crystal  space group  method  mean distance between the scandium site and the 6 closest atoms [Å]
monoclinic ScInCu2O4  #10  DFT-r2SCAN  2.130